Computed values

initially clean Al(111) with 10.9 O atoms added per nm², recoil ejection of O from the surface, O atom 0.02 Å below the topmost atom, with 3 O-Al bonds to the surface, recoil along the outward surface normal, 0.83 nm² cell, 0 K | r²SCAN molecular dynamics (remark: this method missed its lab check on differences between elements' cohesive energies; from the kinematics of one elastic head-on hit from behind, so not a sputtering threshold) | incident He ion energy Ei at which T_max reaches the recoil threshold: 16.6 eV | incident Ne ion energy Ei at which T_max reaches the recoil threshold: 10.7 eV | incident Ar ion energy Ei at which T_max reaches the recoil threshold: 13.0 eV | incident Kr ion energy Ei at which T_max reaches the recoil threshold: 19.7 eV | incident Xe ion energy Ei at which T_max reaches the recoil threshold: 27.4 eV | minimum electron kinetic energy needed to reach the recoil threshold: 72.2 keV
H/Si(111) (initially one H atop each surface Si) with 1.7 × 10¹⁴ cm⁻² of added HCl, recoil ejection of H from the surface, topmost H, bonded to 1 surface Si atom, initial velocity along the outward normal, 1.15 nm² supercell, T = 0 K | r²SCAN molecular dynamics (remark: this method missed its lab check on differences between elements' cohesive energies; from the kinematics of one elastic head-on hit from behind, so not a sputtering threshold) | incident He ion energy Ei at which T_max reaches the recoil threshold: 6.26 eV | incident Ne ion energy Ei at which T_max reaches the recoil threshold: 22.2 eV | incident Ar ion energy Ei at which T_max reaches the recoil threshold: 41.9 eV | incident Kr ion energy Ei at which T_max reaches the recoil threshold: 85.6 eV | incident Xe ion energy Ei at which T_max reaches the recoil threshold: 133 eV | minimum electron kinetic energy needed to reach the recoil threshold: 1.85 keV